DFT results

SOGGA11 predicts that the point defect W_Fe (4-fold site) in Fe₃O₄ in Fd3̄m, No. 227 (site fraction 1/12) (remark: doubtful: it includes the strain energy of another functional's geometry) has a substitution energy of 0.44 eV. GGA-PBEsol gives the point defect Ag_Ta in L12 TaRh₃ (site fraction 1/8) a substitution energy of 3.64 eV. MACE-MPA-0 (machine-learned potential) predicts that the point defect Zr_Ti (13-fold site) in Ti₄In₂C in I4₁/amd, No. 141 (site fraction 1/16) has a substitution energy of -0.20 eV. SevenNet-l3i5 (machine-learned potential) predicts that the point defect Y_Ca (8-fold site) in Ca₂Ir₂GaSi in P4mm, No. 99 (site fraction 1/8) has a substitution energy of -0.37 eV. r²SCAN+rVV10 gives Sc substituting for Ta in C15 TaV2 in Fd-3m (1 in 8) a substitution energy of 1.75 eV. SevenNet-l3i5 (machine-learned potential) gives the point defect S_O in Y₂BiO₂ in I4/mmm, No. 139 (site fraction 1/10) a substitution energy of 4.22 eV. GGA-PBEsol gives the point defect Sr_In in inverse perovskite Sc₃InN (site fraction 1/8) a substitution energy of 5.93 eV. r²SCAN predicts that a vanadium-on-Zr substitution in cubic MgZrF₆ (site fraction 1/4) has a substitution energy of 5.09 eV. PET-OMat-S (machine-learned potential) gives the point defect Ni_Cu in CsNpCuS₃ in Cmcm, No. 63 (site fraction 1/6) a substitution energy of 0.06 eV. GGA-PBEsol gives Zn substituting for Tl (6-fold site) in Cs2Tl3Br5 in C2/m (1 in 9) a substitution energy of 1.59 eV. GGA-PBEsol predicts that the point defect B_C in Sc₄GeC₂Bi in P6̄m2, No. 187 (site fraction 1/8) (remark: doubtful: the cells may differ in a second way, such as a distortion that only some of them made, so their differences needn't come from the stated change) has a substitution energy of 1.56 eV. HSE predicts that the point defect Ge_Bi in rhombohedral Bi (site fraction 1/32) (remark: doubtful) has a substitution energy of 0.75 eV. r²SCAN gives the point defect Pd_Ag in Ti₂AgCu₃ in P3m1, No. 156 (site fraction 1/9) a substitution energy of -0.85 eV. r²SCAN predicts that Se substituting for Ag (site 2 of 2) in Ag3AsS4 in Pmn21 (1 in 12) has a substitution energy of 1.45 eV. r²SCAN+SOC gives Pb substituting for Ti in Ti4O5 in I4/m (1 in 16) (remark: doubtful: it includes the strain energy of another functional's geometry) a substitution energy of 6.63 eV. r²SCAN predicts that the point defect Zn_Cd in MgCdGe₂P₄ in I4̄, No. 82 (site fraction 1/5) has a substitution energy of -0.29 eV. r²SCAN predicts that Ag substituting for Ir (14-fold site) in Sc2Ir5P2 in P4/mmm (1 in 20) has a substitution energy of 0.50 eV. vdW-DF3-opt1 gives the point defect Br_Se (next to 3 Mg and 3 Pb) in MgPbSe₂ in C2/m, No. 12 (site fraction 1/16) (remark: doubtful: it includes the strain energy of another functional's geometry) a substitution energy of -0.03 eV. DFT-LDA gives the point defect Nb_Ti (next to 4 Bi and 8 Ti) in Ti₇Bi in I4/mmm, No. 139 (site fraction 1/28) (remark: doubtful: it includes the strain energy of another functional's geometry) a substitution energy of 0.59 eV. GGA-PBEsol gives the point defect S_O (next to 1 P) in serrabrancaite (H₂MnPO₅) (site fraction 1/20) (remark: not the ground state) a substitution energy of 3.26 eV. GGA-PBEsol predicts that Ta substituting for Hf (site 2 of 2) in Hf3Pd4Bi2Sb2 in Fmm2 (1 in 9) has a substitution energy of 2.17 eV. GGA-PBEsol predicts that the point defect Cd_Cr in cubic Laves phase TaCr₂ (site fraction 1/16) has a substitution energy of 2.08 eV. GGA-PBEsol predicts that the point defect Sb_Se (site 2 of 4) in Ge₈S₃Se₄Te in Cm, No. 8 (site fraction 1/12) has a substitution energy of 1.14 eV. r²SCAN predicts that S substituting for Ge (site 1 of 3) in SiGe in P3m1 (1 in 12) has a substitution energy of 1.16 eV. PET-OMat-S (machine-learned potential) predicts that the point defect As_Se (3-fold site) in a sheet of Bi₂Sb₂Se₃Te₃ (site fraction 1/6) has a substitution energy of 0.99 eV. r²SCAN predicts that the point defect Hg_Al (site 6 of 9) in Pt₄Cu₂Al₉ in P3m1, No. 156 (site fraction 1/27) has a substitution energy of 1.18 eV. optPBE-vdW gives the point defect Sb_Ta in TaAs in I4₁md, No. 109 (site fraction 1/18) a substitution energy of 3.92 eV. r²SCAN gives the point defect Si_Ge (site 1 of 2) in CuGe₂As₃ in Cc, No. 9 (site fraction 1/12) a substitution energy of -0.09 eV. BEEF-vdW predicts that the point defect Zn_Li in hexagonal LiMnBO₃ (site fraction 1/6) (remark: not the ground state) has a substitution energy of 3.85 eV. MACE-MPA-0 (machine-learned potential) gives the point defect In_Sn in CaSnF₆ in Fm3̄m, No. 225 (site fraction 1/4) a substitution energy of 2.69 eV. GAM gives Sb substituting for Se in Zn4S2SeTe in I-4 (1 in 5) (remark: doubtful: it includes the strain energy of another functional's geometry) a substitution energy of 2.35 eV. GGA-PBEsol gives Hf substituting for Sc in CaMgScIn in F-43m (1 in 8) a substitution energy of 1.09 eV.